Calculated properties

Formula  Case  Theory  Remark  Activation energy E_a measured from the adsorbed state [eV]  E_TS relative to the separated reactants [eV]  Reverse barrier height measured from the adsorbed product state [eV]  Overall activation energy (maximum energy increase from any state to any later state, including desorption) [eV]
(101) face of α-cristobalite (SiO2) bearing 4.9 single silanols (≡Si–OH) per square nanometre  reaction O-AlMe(OiPr)* + N2O → O-Al(OMe)(OiPr)* + N2 (oxidant's insertion; following O-H* + AlMe2(OiPr) → O-AlMe(OiPr)* + CH4; the grafted Al is bonded to one O and one OH of the surface), lateral cell size 1.63 nm²  RPBE//r2SCAN+rVV10  not checked against measurements  1.87  1.97  4.66  1.97